First-principles data

MgRhPtSn (I-4m2) by r²SCAN -> number of 5p electrons per tin atom in filled states 3.0, band center ε_5p − EF of occupied Sn states -4.56 eV
Y2ScZn6 (P6/mmm) by r²SCAN -> number of 4d electrons per yttrium atom in filled states 2.7, band center ε_4d − EF of occupied Y states -1.98 eV, number of 3d electrons per scandium atom in filled states 2.1, band center ε_3d − EF of occupied Sc states -1.47 eV, number of 3d electrons per zinc atom in filled states 9.9, band center ε_3d − EF of occupied Zn states -7.28 eV